Simulation summary

* SiO2(101) surface (α-cristobalite) bearing 4.9 OH/nm² as single silanols, reaction O-SiH2(NEt2)* + O3 → O-SiH(NEt2)(OOOH)* (oxidant's insertion; following O-H* + SiH2(NEt2)2 → O-SiH2(NEt2)* + HNEt2; the grafted Si is bonded to one O of the surface), lateral cell area of 1.63 nm²: r2SCAN+rVV10 (remark: not checked against measurements) E_ads before reaction (negative = bound) -0.54 eV, energy of the product relative to the separated reactants -3.67 eV, E(product, best site found) − E(separated reactants) -3.99 eV
* 4H-SiC in P63mc, Sc on Si's site next to Ti on Si's site, 4H polytype, charge 0, spin 1/2, on the quasi-cubic site of Si and the quasi-cubic site of Si, about C1 symmetry, nucleus: C with 4 Si at 1.87 to 1.90 Å, 2.8 Å from the atom with the most spin, the higher in isotropic coupling's size of 2 such: r2SCAN on HSE06 geometries atomic spin population (Voronoi partitioning) 0.073 electrons
* bare Co(0001), surface Co atom (bonded to 9 Co, and to C of the adsorbate; 0.1 Å above the adsorbate-free surface's top heavy atom; one of 3 alike) beside reacted CF2 (split into CF (on Co) and F (on Co)), coverage 1.19 per nm²: r2SCAN ΔSCF on r2SCAN+rVV10 geometries (remark: its lab check passed, but had no case like this; other products may be lower; about the mean of a spin-split line) ΔEB(Co 2p3/2) relative to the substrate line 0.01 eV, initial-state contribution to the Co 2p3/2 core-level shift relative to the substrate peak -0.01 eV, final-state contribution to the Co 2p3/2 core-level shift relative to the substrate peak 0.02 eV
* Sn at the coherent twin boundary of a Σ3 (111)[1-10] symmetric tilt bicrystal of fcc Rh, GB solute coverage = 1.33 atoms nm⁻²: r2SCAN (remark: this method missed its lab check; the solute's site lies off the boundary plane) impurity segregation energy at its preferred segregation site, relative to its preferred site in bulk rhodium (negative if bound) -0.04 eV